DFT results

With DFT (PBEsol), we obtain for Zr$_{2}$MoGe$_{6}$ [C222] a bulk modulus B of 140 GPa.
With optB86b-vdW, we obtain for a sheet of TaSnPtS6 [Cm] (1 layer) (remark: doubtful: it includes the strain energy of another functional's geometry) an E$_{form}$ of -0.6 eV atom⁻¹.
Calculations on a two-dimensional crystal of ruthenium monosulfide [P4/nmm] (4-layer-thick film) with r2SCAN+D3(BJ) yield a mean nearest-neighbour distance of 2.287 Å, a thickness between the outermost atoms of 16.90 Å and an average interlayer spacing of 4.812 Å.
As measured, Al2O3 (phase not stated) has an electron affinity of 1 eV. Calculations on the aluminium oxide(001) surface [P2$_{1}$/c] (7.5 Å thin film) with DFT (PBEsol) yield a conduction band minimum below the vacuum level of 4.2 eV.
Calculations on the (110) surface of TiCo2Al3 [P4/mmm] (4.0 Å film) with r2SCAN meta-GGA (remark: doubtful) yield a spin polarization around the Fermi energy of -18.97 %.
Calculations on HfZrCo$_{2}$Ni$_{2}$In$_{2}$ [P$\bar{4}$m2] with DFT-LDA yield a computed VBM–CBM gap of 0.0 eV.
With HSE06 hybrid DFT, we obtain for the ordered Mg$_{0.5}$Hg$_{0.5}$O(001) surface [C2/c] (8.0 Å thin film) a surface energy of 0.3 J/m².
Calculations on the (100) surface of SrNiGa3 [I4mm] (6.4 Å film) with DFT (PBEsol) yield a surface energy of 1.1 J/m².